## InGaAl2S6 (R3)
GGA-PBEsol results
average ε∞: 8.618
direction-averaged n(0): 2.936

## TiZrAl₄O₁₀ (Amm2)
GGA-PBEsol results
average ε∞: 3.926
direction-averaged n(0): 1.982